Task: estimate the PBEsol result for tetragonal Nb$_5$In$_2$Te$_2$ (#139).
Answer: bulk modulus 77 GPa

Q: What does r2SCAN give for trigonal MnFe$_2$Co$_3$ (#164)?
A: The bulk modulus is 206 GPa.